C5H5Cl2CuNO (space group P21/c) was studied in r²SCAN+rVV10, where its energy above the convex hull equals 332 meV per atom, its atomization energy per atom equals 4.52 eV per atom and its calculated density equals 2.11 g cm⁻³.
Fe4Pd7Pt (space group P-1) was studied in DFT (r2SCAN), where its net magnetic moment μ equals 1.3 Bohr magnetons per atom.
Within DFT (r2SCAN), SrMoON2 (space group P1) is found to have an energy above the convex hull of 0.0 meV per atom, an atomization energy per atom of 5.45 eV per atom and a calculated density of 5.78 g cm⁻³.
HfZn2Al5 (space group C2/m) was studied in DFT (r2SCAN), where its real part of the dielectric function at 633 nm equals -1.8 and its imaginary part of the dielectric function at 633 nm equals 38.
Within DFT (r2SCAN), YbAl2S4 (space group Cccm) is found to have a CBM effective mass of 0.67 m₀.
Within DFT (r2SCAN), ScMoC2 (space group P63/mmc) is found to have a mean Bader basin volume V_Bader of Sc of 8.8 Å³, a mean Bader basin volume V_Bader of Mo of 11.6 Å³ and a mean Bader basin volume V_Bader of C of 11.9 Å³.
LaTe2 (space group Pma2) was studied in r²SCAN+rVV10, where its imaginary part of the interband dielectric function at 3 eV equals 9.8 and its imaginary part of the interband dielectric function at 5 eV equals 11.
Within DFT (r2SCAN), RbTaTeO6 (space group Imma) is found to have a density of states effective mass for electrons of 0.70 m₀, an effective density of states at the conduction band edge at 300 K of 1.5e+19 cm^-3, an energy of the next conduction band above the lowest one of 1.69 eV, an effective mass (holes) of 2.4 m₀, a density-of-states mass m_d* for holes of 5.8 m₀ and a valence-band effective DOS at 300 K of 3.5e+20 cm^-3.
Mg5SnO4(BO3)2 (space group C2/m) was studied in r²SCAN + spin-orbit coupling, where its E_g (r2SCAN+SOC) equals 4.86 eV.
NpHI2 (space group Cm) was studied in r²SCAN+rVV10 shifted to the HSE06 gap, where its refractive index extrapolated to infinite wavelength equals 2.26, its electronic part of the relative permittivity (ε_el) equals 5.10, its refractive index n (λ = 589 nm) equals 2.35, its optical birefringence (λ → ∞) equals 0.025, its optical birefringence at 589 nm equals 0.045 and its Abbe number V_d equals 15.
LiO2 (space group Pbca) was studied in DFT (r2SCAN), where its elastic constant C44 equals 21.9 GPa, its elastic constant C55 equals 45.4 GPa and its elastic constant C66 equals 11.0 GPa.
CaNi2Cu10 (space group Fmmm) was studied in DFT (r2SCAN), where its V/N equals 13 Å³/atom.
Within DFT (r2SCAN), Rb6KO4 (space group P63mc) is found to have a magnetic Curie temperature of 55 K, a mean-field transition temperature T_MF of 84 K, a Curie–Weiss temperature of 83 K and a width of the magnon spectrum of 353 meV.
Rb3ErY2Se6 (space group C2/m) was studied in r²SCAN+rVV10, where its m_e*[100] equals 0.47 m₀, its electron effective mass along b equals 0.47 m₀ and its effective electron mass along c* equals 0.69 m₀.
Within r²SCAN+rVV10, BaSn2As2 (space group R-3m) is found to have a mean Bader basin volume V_Bader of Ba of 27.7 Å³, a mean Bader basin volume V_Bader of Sn of 26.6 Å³ and a mean Bader basin volume V_Bader of As of 32.6 Å³.
BaPd4Sn2 (space group I4/mcm) was studied in DFT (r2SCAN), where its average Ba Bader charge equals 1.27 e, its average Pd Bader charge equals -0.53 e and its average Sn Bader charge equals 0.42 e.